When PtCuO₂ (P2/m) is calculated with PBEsol, the B0 is 166 GPa.
We ran PBEsol on HfScZn4 (P63mc) and found that its B0 is 108 GPa.
When In₂GaBAs₄ (I4̄2m) is calculated with PBEsol, the B0 is 71 GPa.
When PtLi5 (C2/m) is calculated with SevenNet-0 (machine-learned potential), the B0 is 25 GPa.
When L12 Pd₃Sn is calculated with PET-OMat-S (machine-learned potential), the B0 is 146 GPa.
When HfTiGe₂O₈ (C2/m) is calculated with PBEsol, the B0 is 226 GPa.
When K₂CdZnF₆ (Fm3̄m) (fixed Rb₂CdZnF₆ cell) is calculated with PET-MAD-S 1.6 (machine-learned potential), the B0 is 63 GPa.
When Ti4W5 (I4/mmm) is calculated with EAM (force field), the B0 is 189 GPa.
We ran r2SCAN on Sc2Pt2Al (Immm) (on the lattice of Sc2Co2Al) and found that its B0 is 253 GPa.
We ran SevenNet-0 (machine-learned potential) on WRu5Si4 (P4/mmm) and found that its B0 is 275 GPa.
We ran PET-OMat-S (machine-learned potential) on FeTlAl (I4mm) and found that its B0 is 65 GPa.
When Ta₂WSi₂C₅ (P3m1) is calculated with PET-OMat-S (machine-learned potential), the B0 is 203 GPa.
When C₄H₁₄F₂CoN₂O₆ (P2₁/c) is calculated with r2SCAN, the B0 is 25 GPa.
When In₅N₃P₂ (R3m) is calculated with MACE-MPA-0 (machine-learned potential), the B0 is 83 GPa.
When Sr₂Fe₃O₅ (Cmmm) is calculated with PET-OMat-S (machine-learned potential), the B0 is 89 GPa.
When BaLaSn₂O₆ (P4/mmm) is calculated with PET-OMat-S (machine-learned potential), the B0 is 130 GPa.